Calculated properties

SiO2/Si0.75Ge0.25(110) strained to Si, Si dangling bond (backed by three Si, a centre of the Pb family) with added F near the interface, 1.0 Å into the Si0.75Ge0.25 from interface 1
functional: HSE06
remark: one site in one model; the site was built around H, so may be tight; a lower structure may be missing; not checked against measurements
binding energy (positive if bound) relative to interstitial F 9.5 Å into the Si0.75Ge0.25 (Fermi level at the VBM of Si0.75Ge0.25): 2.70 eV
binding energy (positive if bound) relative to interstitial F 9.5 Å into the Si0.75Ge0.25 (Fermi level at mid-gap of Si0.75Ge0.25): 3.15 eV
binding energy (positive if bound) relative to interstitial F 9.5 Å into the Si0.75Ge0.25 (Fermi level at the CBM of Si0.75Ge0.25): 2.64 eV